DFT results

* tungsten carbide in #187, Hf impurity, chemical potentials bounded by the elemental phases or spontaneous vacancy formation, competing compounds not considered: r²SCAN (remark: this method missed its lab check; may not be converged with the cell's size; this route is in doubt) equilibrium activation energy for diffusion by the W vacancy mechanism, relative to its most stable site (W-rich limit) 9.78 eV, C-rich equilibrium activation enthalpy of diffusion via V_W, with its most stable site as the zero of energy 9.32 eV